DFT results

## InGaAs2, recoiling Ga atom, CuAu-ordered zinc blende structure, bonded to 4 As, 144-atom cell at 0 K, kicked about 3° off [-1-1-1], 68° from pointing at a bonded neighbour, on a line that passes 2.2 Å from the In atom 3.5 Å ahead
r2SCAN molecular dynamics results
peak kinetic energy of any non-PKA atom (6.91 eV recoil): 1.9 eV
peak kinetic energy of any non-PKA atom (7.57 eV recoil): 0.2 eV
peak kinetic energy of any non-PKA atom (8.29 eV recoil): 0.3 eV

## AlSb [F-43m], recoiling Al atom, bonded to 4 Sb, 144-atom cell at 0 K, kicked along [-1 -0.72 0.65], 11° from pointing at a bonded neighbour, on a line that passes 0.5 Å from the Sb atom 2.6 Å ahead
r2SCAN molecular dynamics results
peak kinetic energy of any non-PKA atom (18.8 eV recoil): 7.8 eV
peak kinetic energy of any non-PKA atom (20.6 eV recoil): 8.6 eV